We ran r2SCAN+D3(BJ)-ATM on Ba4Cu3O6Se [Im-3m] and found that its electronic DOS in a window of about ±0.4 eV centered on the Fermi energy is 0.156 states/eV per atom.